PET-MAD-S 1.6 (machine-learned potential) run on Si2GeC (Cm) finished: enthalpy of mixing ΔH_mix from the P63mc end members SiGe and SiC = 443.4 meV atom⁻¹
PBE+D3(BJ) run on monoclinic Nb2WMoS8 (Cm) finished: mean spacing of neighbouring layers = 5.855 Å
DFT-PBE run on orthorhombic BaAg2TiSe4 (I222), (010)-oriented surface, 7.5 Å slab finished: EA = 4.34 eV
r2SCAN+D4 run on tetradymite-type Sb2SeTe2, two-dimensional (2D) nanosheet, number of layers: 2 finished: EA = 4.32 eV
PET-OMat-S (machine-learned potential) run on rhombohedral silver antimony telluride (AgSbTe2) (R-3m), neutral Ag-on-Sb antisite, supercell size: 28 atoms, reference: pure elements finished: ΔEf = 0.21 eV
SevenNet-0 (machine-learned potential) run on TaMo (Cmmm) finished: cell volume per atom = 17.0 Å3/atom
rigid-ion Morse (force field) run on trigonal Ba3Zr2SnO9 (P-3m1) finished: cell volume per atom = 14.5 Å3/atom
HSE06@PBE run on tetragonal CdZnC4N4S4 (I-4), neutral missing C atom, supercell of 28 atoms (remark: doubtful) finished: computed widest gap in the density of states around EF = 2.186 eV
PET-OMat-S+D3(BJ) (machine-learned potential) run on wurtzite ZnSe (P63mc), (11-20) surface, 8.1 Å film finished: specific surface energy = 0.49 J/m2; vs measured: ZnSe (F-43m): surface energy = 0.6 J/m² ((110) face, fracture energy, fracture experiments)
DFT (LDA) run on rhombohedral SnSiGe2 (R3m), Sb atom occupying a Si lattice site (site 2 of 2), substituted fraction x = 1/8 (remark: doubtful: it includes the strain energy of another functional's geometry) finished: ΔE_sub = 0.44 eV
r2SCAN+D3(BJ) run on monoclinic Hf2S3Se (Cm), two-dimensional (2D) nanosheet, 1L nanosheet finished: E_form = -1.73 eV per atom
optB88-vdW run on Heusler TiRu2Al (remark: doubtful: it includes the strain energy of another functional's geometry) finished: E_form = -0.75 eV per atom